Simulation summary

According to PBEsol, a slab model of the (001) surface of CaSn<sub>2</sub>Te<sub>3</sub> (t<sub>film</sub> ≈ 13 Å, surface ∥ parent {110}_cubic, outermost Te → Se) has an electron affinity of 4.4 eV. According to HSE06, neutral interstitial Hf in Hf<sub>5</sub>Zn (space group P4/mmm) (24-site supercell) has a density of states within about 0.4 eV of the Fermi level of 0.848 states/eV per atom. At the r²SCAN level, PdAu<sub>2</sub>In (space group I-4m2) shows a density of states within about 0.2 eV of the Fermi level of 0.369 states/eV per atom and a mean Fermi velocity of 9.382 10⁵ m/s. According to vdW-DF-cx, a neutral N vacancy (site 4 of 5) in Ga3Al3N5P (space group Pm) (24-atom cell) has a calculated gap between filled and empty levels of 0.000 eV. According to r²SCAN, a Li dopant on a Pd site (site 2 of 3) in Fe<sub>6</sub>CoPd<sub>3</sub>Ni<sub>2</sub> (space group P4mm) (doped with 8.33% lithium) has a density of states within about 0.4 eV of the Fermi level of 0.664 states/eV per atom, a spin polarisation near the Fermi level of -61.33 %, a net spin moment of the cell of 89.88 μB and a largest spin moment on one atom of 3.213 μB. According to r²SCAN, Mn<sub>2</sub>PtCu (space group F222) (remark: not the ground state) has a longitudinal speed of sound in a polycrystal of 4.477 km/s, a transverse speed of sound in a polycrystal of 2.291 km/s and an elastic Debye temperature of 315.8 K. At the r²SCAN level, the (10-10) surface of ScIrSn (space group P-62m) (19.5 Å film) shows a density of states within about 0.2 eV of the Fermi level of 0.534 states/eV per atom. According to r²SCAN, ZrTiSi (space group P4/nmm) has a lattice constant a of 3.796 Å, a lattice constant c of 7.338 Å, a density of 5.250 g/cm³, a mean distance to the nearest neighbour of 2.713 Å and a shortest distance between two atoms of 2.678 Å.